Relaxed structures from a DFT study of these cases:
- a 2-atom Ag cluster on Mo(110), with half a layer of O in threefold hollows (2×1)
- a single Ag adatom on Mo(110), with half a layer of O in threefold hollows (2×1)
- a 3-atom Ag cluster on Mo(110), with half a layer of O in threefold hollows (2×1)
- a 4-atom Ag cluster on Mo(110), with half a layer of O in threefold hollows (2×1)
- a 5-atom Ag cluster on Mo(110), with half a layer of O in threefold hollows (2×1)
- a 6-atom Ag cluster on Mo(110), with half a layer of O in threefold hollows (2×1)

They can include metastable forms and reference structures, such as a clean host or a free molecule. Learned potentials proposed many of the starting structures, and made any amorphous part.

A slab (Ag3Mo64O8), relaxed in RPBE with the first 32 atoms held:
75
Lattice="10.8912 0 0 -3.6304 10.2683 0 0 0 26.3" pbc="T T F"
Mo 0.908 1.284 2
Mo 3.63 1.284 2
Mo 6.353 1.284 2
Mo 9.076 1.284 2
Mo 0 3.851 2
Mo 2.723 3.851 2
Mo 5.446 3.851 2
Mo 8.168 3.851 2
Mo -0.908 6.418 2
Mo 1.815 6.418 2
Mo 4.538 6.418 2
Mo 7.261 6.418 2
Mo -1.815 8.985 2
Mo 0.908 8.985 2
Mo 3.63 8.985 2
Mo 6.353 8.985 2
Mo 0 0 4.223
Mo 2.723 0 4.223
Mo 5.446 0 4.223
Mo 8.168 0 4.223
Mo -0.908 2.567 4.223
Mo 1.815 2.567 4.223
Mo 4.538 2.567 4.223
Mo 7.261 2.567 4.223
Mo -1.815 5.134 4.223
Mo 0.908 5.134 4.223
Mo 3.63 5.134 4.223
Mo 6.353 5.134 4.223
Mo -2.723 7.701 4.223
Mo 0 7.701 4.223
Mo 2.723 7.701 4.223
Mo 5.446 7.701 4.223
Mo 0.895 1.291 6.53
Mo 3.611 1.301 6.453
Mo 6.344 1.286 6.515
Mo 9.053 1.303 6.487
Mo 5.441 3.85 6.514
Mo -0.009 3.861 6.534
Mo 2.7 3.862 6.452
Mo 8.15 3.87 6.501
Mo -0.914 6.428 6.532
Mo 1.796 6.438 6.46
Mo 4.535 6.422 6.525
Mo 7.244 6.431 6.487
Mo -1.808 9.001 6.51
Mo 0.887 9.001 6.457
Mo 3.628 8.988 6.529
Mo 6.334 8.999 6.482
Mo 5.337 0.099 8.686
Mo 10.774 0.089 8.718
Mo 4.421 2.655 8.675
Mo 3.506 5.222 8.681
Mo 2.618 7.795 8.698
Mo 8.059 7.797 8.714
Mo 1.819 2.541 8.758
Mo 7.254 2.543 8.803
Mo 9.872 2.652 8.76
Mo 0.919 5.112 8.753
Mo 6.327 5.109 8.788
Mo 8.963 5.234 8.774
Mo 0.012 7.685 8.758
Mo 5.46 7.681 8.807
Mo -0.906 10.241 8.755
Mo 4.539 10.246 8.787
O 1.313 0.915 9.924
O 6.728 0.889 9.941
O 0.452 3.489 9.943
O 5.785 3.456 9.933
O 4.866 6.036 9.934
O -0.417 6.08 9.944
O -1.381 8.63 9.936
O 4.022 8.62 9.941
Ag 8.559 3.639 11.215
Ag 7.58 6.317 11.191
Ag 8.139 5.027 13.556

A slab (Ag3Mo64O8), relaxed in PBEsol with the first 32 atoms held:
75
Lattice="10.8912 0 0 -3.6304 10.2683 0 0 0 26.3" pbc="T T F"
Mo 0.908 1.284 2
Mo 3.63 1.284 2
Mo 6.353 1.284 2
Mo 9.076 1.284 2
Mo 0 3.851 2
Mo 2.723 3.851 2
Mo 5.446 3.851 2
Mo 8.168 3.851 2
Mo -0.908 6.418 2
Mo 1.815 6.418 2
Mo 4.538 6.418 2
Mo 7.261 6.418 2
Mo -1.815 8.985 2
Mo 0.908 8.985 2
Mo 3.63 8.985 2
Mo 6.353 8.985 2
Mo 0 0 4.223
Mo 2.723 0 4.223
Mo 5.446 0 4.223
Mo 8.168 0 4.223
Mo -0.908 2.567 4.223
Mo 1.815 2.567 4.223
Mo 4.538 2.567 4.223
Mo 7.261 2.567 4.223
Mo -1.815 5.134 4.223
Mo 0.908 5.134 4.223
Mo 3.63 5.134 4.223
Mo 6.353 5.134 4.223
Mo -2.723 7.701 4.223
Mo 0 7.701 4.223
Mo 2.723 7.701 4.223
Mo 5.446 7.701 4.223
Mo 3.612 1.302 6.396
Mo 6.34 1.285 6.446
Mo 9.055 1.303 6.425
Mo 2.7 3.862 6.395
Mo 5.437 3.851 6.445
Mo 8.152 3.87 6.436
Mo 1.798 6.437 6.402
Mo 7.243 6.434 6.423
Mo -1.809 9.007 6.439
Mo 0.89 9.001 6.4
Mo 6.334 9.001 6.419
Mo 0.892 1.294 6.461
Mo -0.012 3.863 6.464
Mo -0.917 6.432 6.459
Mo 4.532 6.425 6.46
Mo 3.625 8.989 6.461
Mo 5.345 0.1 8.571
Mo 10.782 0.096 8.603
Mo 1.817 2.544 8.637
Mo 4.427 2.657 8.562
Mo 9.881 2.654 8.639
Mo 0.915 5.112 8.633
Mo 3.512 5.223 8.569
Mo 8.974 5.25 8.636
Mo 0.01 7.687 8.634
Mo 2.629 7.794 8.586
Mo 8.073 7.816 8.589
Mo -0.907 10.244 8.632
Mo 7.248 2.537 8.669
Mo 6.317 5.103 8.652
Mo 5.466 7.68 8.685
Mo 4.54 10.242 8.662
O 1.322 0.917 9.766
O 6.743 0.886 9.781
O 0.45 3.486 9.784
O 5.803 3.452 9.776
O 4.881 6.034 9.777
O -0.419 6.076 9.782
O -1.369 8.631 9.777
O 4.033 8.614 9.782
Ag 8.525 3.689 10.915
Ag 7.566 6.312 10.893
Ag 8.099 5.039 13.153

A slab (Ag4Mo64O8), relaxed in r2SCAN+rVV10 with the first 32 atoms held:
76
Lattice="10.8912 0 0 -3.6304 10.2683 0 0 0 26.3" pbc="T T F"
Mo 0.908 1.284 2
Mo 3.63 1.284 2
Mo 6.353 1.284 2
Mo 9.076 1.284 2
Mo 0 3.851 2
Mo 2.723 3.851 2
Mo 5.446 3.851 2
Mo 8.168 3.851 2
Mo -0.908 6.418 2
Mo 1.815 6.418 2
Mo 4.538 6.418 2
Mo 7.261 6.418 2
Mo -1.815 8.985 2
Mo 0.908 8.985 2
Mo 3.63 8.985 2
Mo 6.353 8.985 2
Mo 0 0 4.223
Mo 2.723 0 4.223
Mo 5.446 0 4.223
Mo 8.168 0 4.223
Mo -0.908 2.567 4.223
Mo 1.815 2.567 4.223
Mo 4.538 2.567 4.223
Mo 7.261 2.567 4.223
Mo -1.815 5.134 4.223
Mo 0.908 5.134 4.223
Mo 3.63 5.134 4.223
Mo 6.353 5.134 4.223
Mo -2.723 7.701 4.223
Mo 0 7.701 4.223
Mo 2.723 7.701 4.223
Mo 5.446 7.701 4.223
Mo 3.614 1.297 6.407
Mo 9.059 1.304 6.444
Mo 2.71 3.872 6.405
Mo 1.795 6.435 6.417
Mo 7.241 6.434 6.449
Mo 0.886 8.996 6.411
Mo 0.907 1.303 6.471
Mo 6.351 1.277 6.467
Mo -0.008 3.863 6.49
Mo 5.443 3.856 6.478
Mo 8.156 3.87 6.452
Mo -0.911 6.438 6.477
Mo 4.531 6.418 6.471
Mo -1.826 8.993 6.5
Mo 3.63 8.989 6.475
Mo 6.345 8.998 6.459
Mo 5.307 0.081 8.592
Mo 1.853 2.55 8.641
Mo 4.432 2.659 8.605
Mo 3.53 5.223 8.611
Mo 8.949 5.256 8.649
Mo 2.602 7.774 8.607
Mo 10.783 0.142 8.652
Mo 7.241 2.527 8.706
Mo 9.881 2.604 8.686
Mo 0.924 5.102 8.681
Mo 6.372 5.098 8.733
Mo 5.445 7.648 8.712
Mo 0.005 7.664 8.685
Mo 8.055 7.752 8.718
Mo -0.873 10.226 8.688
Mo 4.529 10.235 8.691
O 0.515 3.476 9.847
O 5.802 3.452 9.838
O 4.911 6.017 9.839
O -0.456 6.05 9.835
O -1.389 8.616 9.843
O 3.976 8.572 9.818
O 6.695 0.848 9.859
O 1.463 0.964 9.87
Ag 8.607 3.577 10.992
Ag 6.515 9.076 10.98
Ag -0.226 1.567 11.383
Ag 8.213 0.841 11.569

A slab (Ag4Mo64O8), relaxed in r2SCAN+rVV10 with the first 32 atoms held:
76
Lattice="10.8912 0 0 -3.6304 10.2683 0 0 0 26.3" pbc="T T F"
Mo 0.908 1.284 2
Mo 3.63 1.284 2
Mo 6.353 1.284 2
Mo 9.076 1.284 2
Mo 0 3.851 2
Mo 2.723 3.851 2
Mo 5.446 3.851 2
Mo 8.168 3.851 2
Mo -0.908 6.418 2
Mo 1.815 6.418 2
Mo 4.538 6.418 2
Mo 7.261 6.418 2
Mo -1.815 8.985 2
Mo 0.908 8.985 2
Mo 3.63 8.985 2
Mo 6.353 8.985 2
Mo 0 0 4.223
Mo 2.723 0 4.223
Mo 5.446 0 4.223
Mo 8.168 0 4.223
Mo -0.908 2.567 4.223
Mo 1.815 2.567 4.223
Mo 4.538 2.567 4.223
Mo 7.261 2.567 4.223
Mo -1.815 5.134 4.223
Mo 0.908 5.134 4.223
Mo 3.63 5.134 4.223
Mo 6.353 5.134 4.223
Mo -2.723 7.701 4.223
Mo 0 7.701 4.223
Mo 2.723 7.701 4.223
Mo 5.446 7.701 4.223
Mo 3.611 1.295 6.413
Mo 9.055 1.302 6.445
Mo 2.706 3.866 6.412
Mo 1.798 6.433 6.413
Mo 0.892 9.004 6.411
Mo 6.337 9.003 6.445
Mo 0.908 1.307 6.466
Mo 6.344 1.282 6.47
Mo -0.008 3.864 6.488
Mo 5.434 3.85 6.468
Mo 8.156 3.867 6.461
Mo -0.908 6.434 6.476
Mo 4.537 6.413 6.472
Mo 7.245 6.433 6.452
Mo -1.823 8.999 6.483
Mo 3.627 8.99 6.48
Mo 5.346 0.086 8.618
Mo 10.778 0.127 8.631
Mo 4.428 2.651 8.601
Mo 3.517 5.219 8.604
Mo 2.61 7.782 8.608
Mo 1.828 2.536 8.675
Mo 7.261 2.516 8.714
Mo 9.883 2.623 8.688
Mo 0.923 5.101 8.677
Mo 6.349 5.098 8.723
Mo 8.958 5.254 8.696
Mo 0.019 7.67 8.671
Mo 5.431 7.664 8.705
Mo 8.072 7.783 8.668
Mo -0.888 10.24 8.682
Mo 4.559 10.234 8.732
O 1.352 0.918 9.826
O 6.724 0.882 9.839
O 5.793 3.432 9.824
O 0.446 3.48 9.832
O 4.894 6.02 9.826
O -0.414 6.072 9.843
O -1.354 8.628 9.821
O 3.972 8.587 9.828
Ag 8.537 3.673 10.974
Ag 7.587 6.27 11.043
Ag 6.658 8.9 10.966
Ag 7.107 7.62 13.268

A slab (Ag4Mo64O8), relaxed in RPBE with the first 32 atoms held:
76
Lattice="10.8912 0 0 -3.6304 10.2683 0 0 0 26.3" pbc="T T F"
Mo 0.908 1.284 2
Mo 3.63 1.284 2
Mo 6.353 1.284 2
Mo 9.076 1.284 2
Mo 0 3.851 2
Mo 2.723 3.851 2
Mo 5.446 3.851 2
Mo 8.168 3.851 2
Mo -0.908 6.418 2
Mo 1.815 6.418 2
Mo 4.538 6.418 2
Mo 7.261 6.418 2
Mo -1.815 8.985 2
Mo 0.908 8.985 2
Mo 3.63 8.985 2
Mo 6.353 8.985 2
Mo 0 0 4.223
Mo 2.723 0 4.223
Mo 5.446 0 4.223
Mo 8.168 0 4.223
Mo -0.908 2.567 4.223
Mo 1.815 2.567 4.223
Mo 4.538 2.567 4.223
Mo 7.261 2.567 4.223
Mo -1.815 5.134 4.223
Mo 0.908 5.134 4.223
Mo 3.63 5.134 4.223
Mo 6.353 5.134 4.223
Mo -2.723 7.701 4.223
Mo 0 7.701 4.223
Mo 2.723 7.701 4.223
Mo 5.446 7.701 4.223
Mo 3.61 1.298 6.444
Mo 2.705 3.872 6.441
Mo 0.884 8.999 6.448
Mo 0.904 1.297 6.522
Mo 6.354 1.278 6.511
Mo 9.059 1.304 6.494
Mo -0.009 3.86 6.536
Mo 5.445 3.857 6.518
Mo 8.155 3.868 6.498
Mo -0.913 6.433 6.521
Mo 1.792 6.436 6.45
Mo 4.532 6.418 6.512
Mo 7.242 6.434 6.495
Mo -1.825 8.991 6.544
Mo 3.633 8.991 6.521
Mo 6.342 8.998 6.505
Mo 5.312 0.097 8.665
Mo 1.841 2.553 8.718
Mo 4.427 2.663 8.671
Mo 0.917 5.113 8.75
Mo 3.525 5.235 8.677
Mo 8.948 5.246 8.737
Mo 2.599 7.782 8.673
Mo 10.773 0.13 8.752
Mo 7.235 2.535 8.792
Mo 9.881 2.615 8.782
Mo 6.357 5.105 8.808
Mo -0.002 7.671 8.754
Mo 5.436 7.661 8.796
Mo 8.055 7.757 8.795
Mo -0.883 10.236 8.761
Mo 4.521 10.244 8.788
O 5.786 3.454 9.946
O -0.45 6.061 9.944
O 3.959 8.572 9.931
O 6.7 0.858 9.976
O 1.466 0.972 9.983
O 0.524 3.495 9.952
O 4.906 6.019 9.95
O -1.373 8.621 9.953
Ag 8.572 3.525 11.194
Ag 6.572 8.974 11.178
Ag -0.271 1.504 11.646
Ag 8.132 0.707 11.966

A slab (Ag4Mo64O8), relaxed in PBEsol with the first 32 atoms held:
76
Lattice="10.8912 0 0 -3.6304 10.2683 0 0 0 26.3" pbc="T T F"
Mo 0.908 1.284 2
Mo 3.63 1.284 2
Mo 6.353 1.284 2
Mo 9.076 1.284 2
Mo 0 3.851 2
Mo 2.723 3.851 2
Mo 5.446 3.851 2
Mo 8.168 3.851 2
Mo -0.908 6.418 2
Mo 1.815 6.418 2
Mo 4.538 6.418 2
Mo 7.261 6.418 2
Mo -1.815 8.985 2
Mo 0.908 8.985 2
Mo 3.63 8.985 2
Mo 6.353 8.985 2
Mo 0 0 4.223
Mo 2.723 0 4.223
Mo 5.446 0 4.223
Mo 8.168 0 4.223
Mo -0.908 2.567 4.223
Mo 1.815 2.567 4.223
Mo 4.538 2.567 4.223
Mo 7.261 2.567 4.223
Mo -1.815 5.134 4.223
Mo 0.908 5.134 4.223
Mo 3.63 5.134 4.223
Mo 6.353 5.134 4.223
Mo -2.723 7.701 4.223
Mo 0 7.701 4.223
Mo 2.723 7.701 4.223
Mo 5.446 7.701 4.223
Mo 0.904 1.304 6.446
Mo 3.612 1.297 6.385
Mo 6.35 1.278 6.445
Mo 9.057 1.304 6.428
Mo 2.709 3.874 6.382
Mo 8.156 3.87 6.437
Mo 1.792 6.435 6.394
Mo 4.529 6.418 6.445
Mo 7.239 6.435 6.431
Mo 0.883 8.997 6.389
Mo 6.343 8.998 6.443
Mo -0.012 3.864 6.466
Mo 5.443 3.858 6.455
Mo -0.917 6.439 6.451
Mo -1.831 8.994 6.476
Mo 3.629 8.99 6.451
Mo 5.309 0.087 8.549
Mo 10.793 0.154 8.617
Mo 1.845 2.559 8.589
Mo 9.891 2.613 8.648
Mo 4.435 2.666 8.559
Mo 0.914 5.112 8.629
Mo 3.534 5.233 8.566
Mo 8.957 5.267 8.616
Mo -0.01 7.672 8.633
Mo 2.601 7.779 8.558
Mo -0.882 10.235 8.64
Mo 7.228 2.529 8.667
Mo 6.362 5.102 8.687
Mo 5.428 7.653 8.668
Mo 8.057 7.763 8.678
Mo 4.518 10.238 8.654
O 6.691 0.845 9.817
O 1.481 0.978 9.826
O 0.532 3.486 9.797
O 5.803 3.453 9.791
O 4.92 6.014 9.792
O -0.441 6.059 9.788
O -1.379 8.621 9.794
O 3.97 8.564 9.772
Ag 8.617 3.561 10.919
Ag 6.502 9.081 10.9
Ag -0.234 1.552 11.298
Ag 8.22 0.847 11.484

A slab (Ag4Mo64O8), relaxed in RPBE with the first 32 atoms held:
76
Lattice="10.8912 0 0 -3.6304 10.2683 0 0 0 26.3" pbc="T T F"
Mo 0.908 1.284 2
Mo 3.63 1.284 2
Mo 6.353 1.284 2
Mo 9.076 1.284 2
Mo 0 3.851 2
Mo 2.723 3.851 2
Mo 5.446 3.851 2
Mo 8.168 3.851 2
Mo -0.908 6.418 2
Mo 1.815 6.418 2
Mo 4.538 6.418 2
Mo 7.261 6.418 2
Mo -1.815 8.985 2
Mo 0.908 8.985 2
Mo 3.63 8.985 2
Mo 6.353 8.985 2
Mo 0 0 4.223
Mo 2.723 0 4.223
Mo 5.446 0 4.223
Mo 8.168 0 4.223
Mo -0.908 2.567 4.223
Mo 1.815 2.567 4.223
Mo 4.538 2.567 4.223
Mo 7.261 2.567 4.223
Mo -1.815 5.134 4.223
Mo 0.908 5.134 4.223
Mo 3.63 5.134 4.223
Mo 6.353 5.134 4.223
Mo -2.723 7.701 4.223
Mo 0 7.701 4.223
Mo 2.723 7.701 4.223
Mo 5.446 7.701 4.223
Mo 3.609 1.295 6.446
Mo 2.703 3.866 6.445
Mo 1.795 6.433 6.446
Mo 0.887 9.004 6.446
Mo 0.905 1.302 6.511
Mo 6.348 1.283 6.513
Mo 9.053 1.302 6.491
Mo -0.009 3.862 6.53
Mo 5.438 3.852 6.511
Mo 8.152 3.87 6.51
Mo -0.912 6.428 6.526
Mo 4.54 6.412 6.515
Mo 7.246 6.433 6.503
Mo -1.824 8.995 6.528
Mo 3.629 8.989 6.522
Mo 6.336 9.001 6.49
Mo 5.339 0.095 8.684
Mo 10.774 0.116 8.717
Mo 1.82 2.537 8.742
Mo 4.422 2.659 8.668
Mo 0.915 5.106 8.744
Mo 3.51 5.225 8.668
Mo 0.01 7.672 8.74
Mo 2.602 7.792 8.672
Mo 7.249 2.532 8.805
Mo 9.879 2.631 8.765
Mo 6.34 5.11 8.816
Mo 8.952 5.241 8.807
Mo 5.423 7.675 8.797
Mo 8.062 7.783 8.765
Mo -0.897 10.243 8.75
Mo 4.543 10.244 8.809
O 1.36 0.923 9.934
O 5.771 3.439 9.939
O 0.467 3.485 9.939
O 4.87 6.023 9.937
O -1.338 8.637 9.932
O 3.953 8.593 9.935
O 6.713 0.882 9.951
O -0.394 6.084 9.958
Ag 8.578 3.6 11.18
Ag 6.654 8.928 11.184
Ag 7.605 6.264 11.268
Ag 7.155 7.668 13.587

A slab (Ag4Mo64O8), relaxed in PBEsol with the first 32 atoms held:
76
Lattice="10.8912 0 0 -3.6304 10.2683 0 0 0 26.3" pbc="T T F"
Mo 0.908 1.284 2
Mo 3.63 1.284 2
Mo 6.353 1.284 2
Mo 9.076 1.284 2
Mo 0 3.851 2
Mo 2.723 3.851 2
Mo 5.446 3.851 2
Mo 8.168 3.851 2
Mo -0.908 6.418 2
Mo 1.815 6.418 2
Mo 4.538 6.418 2
Mo 7.261 6.418 2
Mo -1.815 8.985 2
Mo 0.908 8.985 2
Mo 3.63 8.985 2
Mo 6.353 8.985 2
Mo 0 0 4.223
Mo 2.723 0 4.223
Mo 5.446 0 4.223
Mo 8.168 0 4.223
Mo -0.908 2.567 4.223
Mo 1.815 2.567 4.223
Mo 4.538 2.567 4.223
Mo 7.261 2.567 4.223
Mo -1.815 5.134 4.223
Mo 0.908 5.134 4.223
Mo 3.63 5.134 4.223
Mo 6.353 5.134 4.223
Mo -2.723 7.701 4.223
Mo 0 7.701 4.223
Mo 2.723 7.701 4.223
Mo 5.446 7.701 4.223
Mo 0.904 1.31 6.441
Mo 3.611 1.296 6.391
Mo 6.344 1.281 6.445
Mo 9.053 1.302 6.428
Mo 2.704 3.867 6.389
Mo 5.434 3.851 6.443
Mo 8.154 3.868 6.444
Mo 1.797 6.433 6.391
Mo 4.537 6.411 6.448
Mo 7.244 6.433 6.435
Mo 0.889 9.005 6.391
Mo 6.336 9.003 6.428
Mo -0.012 3.865 6.464
Mo -0.912 6.436 6.451
Mo -1.826 9.001 6.456
Mo 3.626 8.99 6.459
Mo 5.351 0.094 8.572
Mo 10.787 0.138 8.593
Mo 1.815 2.543 8.624
Mo 9.886 2.635 8.65
Mo 4.428 2.659 8.556
Mo 0.913 5.108 8.628
Mo 3.518 5.223 8.559
Mo 0.007 7.678 8.62
Mo 2.611 7.792 8.564
Mo 8.076 7.8 8.629
Mo -0.898 10.25 8.629
Mo 7.244 2.518 8.67
Mo 6.337 5.099 8.683
Mo 8.968 5.265 8.657
Mo 5.416 7.663 8.664
Mo 4.551 10.236 8.688
O 1.367 0.925 9.78
O 6.733 0.874 9.795
O 5.794 3.428 9.781
O 0.455 3.484 9.784
O 4.893 6.011 9.784
O -0.402 6.08 9.796
O -1.337 8.638 9.772
O 3.979 8.586 9.783
Ag 8.508 3.703 10.889
Ag 6.666 8.904 10.887
Ag 7.58 6.294 10.967
Ag 7.33 7.722 13.174

A slab (Ag5Mo64O8), relaxed in r2SCAN+rVV10 with the first 32 atoms held:
77
Lattice="10.8912 0 0 -3.6304 10.2683 0 0 0 26.3" pbc="T T F"
Mo 0.908 1.284 2
Mo 3.63 1.284 2
Mo 6.353 1.284 2
Mo 9.076 1.284 2
Mo 0 3.851 2
Mo 2.723 3.851 2
Mo 5.446 3.851 2
Mo 8.168 3.851 2
Mo -0.908 6.418 2
Mo 1.815 6.418 2
Mo 4.538 6.418 2
Mo 7.261 6.418 2
Mo -1.815 8.985 2
Mo 0.908 8.985 2
Mo 3.63 8.985 2
Mo 6.353 8.985 2
Mo 0 0 4.223
Mo 2.723 0 4.223
Mo 5.446 0 4.223
Mo 8.168 0 4.223
Mo -0.908 2.567 4.223
Mo 1.815 2.567 4.223
Mo 4.538 2.567 4.223
Mo 7.261 2.567 4.223
Mo -1.815 5.134 4.223
Mo 0.908 5.134 4.223
Mo 3.63 5.134 4.223
Mo 6.353 5.134 4.223
Mo -2.723 7.701 4.223
Mo 0 7.701 4.223
Mo 2.723 7.701 4.223
Mo 5.446 7.701 4.223
Mo 3.614 1.306 6.448
Mo 9.057 1.297 6.405
Mo 8.155 3.869 6.408
Mo 1.792 6.436 6.444
Mo 7.243 6.429 6.413
Mo 6.333 8.997 6.408
Mo 0.904 1.281 6.469
Mo 6.347 1.305 6.486
Mo -0.005 3.857 6.48
Mo 2.71 3.866 6.459
Mo 5.446 3.869 6.48
Mo -0.914 6.416 6.47
Mo 4.538 6.443 6.464
Mo -1.828 8.981 6.457
Mo 0.905 9.004 6.473
Mo 3.62 8.998 6.498
Mo 10.759 0.09 8.603
Mo 9.879 2.654 8.609
Mo 8.976 5.22 8.626
Mo 3.501 5.275 8.617
Mo 8.046 7.777 8.6
Mo 5.297 0.133 8.695
Mo 1.824 2.513 8.737
Mo 7.289 2.537 8.656
Mo 4.446 2.621 8.689
Mo 0.939 5.084 8.74
Mo 6.379 5.085 8.687
Mo 0.011 7.634 8.719
Mo 2.613 7.741 8.718
Mo 5.462 7.655 8.681
Mo -0.937 10.2 8.683
Mo 4.565 10.217 8.68
O 0.35 3.437 9.844
O 5.914 3.474 9.843
O -0.534 6.008 9.846
O 4.995 6.04 9.826
O -1.467 8.553 9.822
O 4.063 8.613 9.842
O 1.25 0.837 9.854
O 6.927 0.947 9.886
Ag 3.501 1.187 11.018
Ag 3.056 3.895 10.995
Ag 1.184 8.934 11.009
Ag 5.97 1.077 11.939
Ag 4.147 2.617 13.206

A slab (Ag5Mo64O8), relaxed in r2SCAN+rVV10 with the first 32 atoms held:
77
Lattice="10.8912 0 0 -3.6304 10.2683 0 0 0 26.3" pbc="T T F"
Mo 0.908 1.284 2
Mo 3.63 1.284 2
Mo 6.353 1.284 2
Mo 9.076 1.284 2
Mo 0 3.851 2
Mo 2.723 3.851 2
Mo 5.446 3.851 2
Mo 8.168 3.851 2
Mo -0.908 6.418 2
Mo 1.815 6.418 2
Mo 4.538 6.418 2
Mo 7.261 6.418 2
Mo -1.815 8.985 2
Mo 0.908 8.985 2
Mo 3.63 8.985 2
Mo 6.353 8.985 2
Mo 0 0 4.223
Mo 2.723 0 4.223
Mo 5.446 0 4.223
Mo 8.168 0 4.223
Mo -0.908 2.567 4.223
Mo 1.815 2.567 4.223
Mo 4.538 2.567 4.223
Mo 7.261 2.567 4.223
Mo -1.815 5.134 4.223
Mo 0.908 5.134 4.223
Mo 3.63 5.134 4.223
Mo 6.353 5.134 4.223
Mo -2.723 7.701 4.223
Mo 0 7.701 4.223
Mo 2.723 7.701 4.223
Mo 5.446 7.701 4.223
Mo 3.621 1.304 6.427
Mo 9.057 1.304 6.428
Mo 2.709 3.864 6.425
Mo 8.148 3.869 6.435
Mo 1.803 6.426 6.423
Mo 7.243 6.435 6.438
Mo -1.817 8.99 6.435
Mo 0.905 9.006 6.439
Mo 6.329 8.995 6.421
Mo 0.909 1.298 6.457
Mo 6.352 1.292 6.491
Mo -0.01 3.856 6.487
Mo 5.448 3.863 6.465
Mo -0.918 6.424 6.465
Mo 4.523 6.419 6.481
Mo 3.627 8.993 6.49
Mo 10.767 0.093 8.604
Mo 4.434 2.661 8.634
Mo 9.876 2.651 8.64
Mo 3.516 5.219 8.623
Mo 8.026 7.793 8.618
Mo -0.932 10.252 8.629
Mo 5.331 0.099 8.7
Mo 1.839 2.542 8.7
Mo 7.266 2.537 8.698
Mo 0.925 5.1 8.687
Mo 6.354 5.089 8.718
Mo 8.974 5.205 8.655
Mo 0.027 7.656 8.657
Mo 5.433 7.667 8.717
Mo 2.614 7.784 8.665
Mo 4.555 10.241 8.709
O -1.368 8.592 9.748
O 1.288 0.909 9.81
O 0.4 3.475 9.82
O -0.484 6.022 9.827
O 4.894 6.015 9.833
O 6.828 0.931 9.857
O 5.851 3.461 9.85
O 4.029 8.61 9.861
Ag 3.826 1.032 11.01
Ag 7.748 6.359 10.996
Ag 1.218 8.755 11.047
Ag 6.816 8.93 11.035
Ag -1.403 9.176 12.075

A slab (Ag5Mo64O8), relaxed in r2SCAN+rVV10 with the first 32 atoms held:
77
Lattice="10.8912 0 0 -3.6304 10.2683 0 0 0 26.3" pbc="T T F"
Mo 0.908 1.284 2
Mo 3.63 1.284 2
Mo 6.353 1.284 2
Mo 9.076 1.284 2
Mo 0 3.851 2
Mo 2.723 3.851 2
Mo 5.446 3.851 2
Mo 8.168 3.851 2
Mo -0.908 6.418 2
Mo 1.815 6.418 2
Mo 4.538 6.418 2
Mo 7.261 6.418 2
Mo -1.815 8.985 2
Mo 0.908 8.985 2
Mo 3.63 8.985 2
Mo 6.353 8.985 2
Mo 0 0 4.223
Mo 2.723 0 4.223
Mo 5.446 0 4.223
Mo 8.168 0 4.223
Mo -0.908 2.567 4.223
Mo 1.815 2.567 4.223
Mo 4.538 2.567 4.223
Mo 7.261 2.567 4.223
Mo -1.815 5.134 4.223
Mo 0.908 5.134 4.223
Mo 3.63 5.134 4.223
Mo 6.353 5.134 4.223
Mo -2.723 7.701 4.223
Mo 0 7.701 4.223
Mo 2.723 7.701 4.223
Mo 5.446 7.701 4.223
Mo 0.906 1.29 6.441
Mo 3.628 1.305 6.44
Mo 9.052 1.293 6.423
Mo 2.712 3.871 6.427
Mo 8.151 3.872 6.428
Mo 1.8 6.432 6.423
Mo 7.241 6.438 6.435
Mo 0.894 8.996 6.424
Mo 6.335 9.004 6.439
Mo 6.348 1.292 6.493
Mo 0 3.865 6.459
Mo 5.445 3.861 6.491
Mo -0.918 6.425 6.488
Mo 4.539 6.43 6.461
Mo -1.826 8.992 6.467
Mo 3.614 8.988 6.482
Mo 10.751 0.09 8.626
Mo 1.793 2.546 8.639
Mo 9.858 2.663 8.606
Mo 3.527 5.239 8.629
Mo 8.969 5.218 8.644
Mo 2.606 7.786 8.625
Mo 5.337 0.087 8.669
Mo 7.278 2.54 8.711
Mo 4.425 2.668 8.696
Mo 0.933 5.108 8.701
Mo 6.361 5.104 8.698
Mo 0.017 7.666 8.69
Mo 5.442 7.656 8.713
Mo 8.066 7.772 8.656
Mo -0.883 10.222 8.662
Mo 4.527 10.234 8.719
O 1.355 0.885 9.763
O 0.383 3.476 9.815
O -0.504 6.041 9.823
O -1.389 8.589 9.829
O 3.983 8.582 9.835
O 6.755 0.909 9.864
O 5.921 3.5 9.858
O 4.947 6.027 9.851
Ag 3.938 1.084 11.042
Ag 9.551 1.221 11.038
Ag 2.948 3.656 10.998
Ag 6.795 8.889 10.98
Ag 1.352 1.605 12.069
